formula	symmetry	functional	result
MgK6Br8	No. 225	r²SCAN+rVV10	calculated minimum direct energy gap 4.83 eV
AlTlI4	No. 14	HSE06	calculated minimum direct energy gap 4.35 eV; calculated band gap with SOC 3.65 eV; calculated smallest same-k valence-to-conduction gap with SOC 3.74 eV
RhNaTe2	No. 164	HSE06	calculated minimum direct energy gap 1.13 eV; calculated band gap with SOC 0.48 eV; calculated smallest same-k valence-to-conduction gap with SOC 1.02 eV
AcGaP2O8	No. 147	HSE06	calculated minimum direct energy gap 7.54 eV; calculated band gap with SOC 7.13 eV; calculated smallest same-k valence-to-conduction gap with SOC 7.49 eV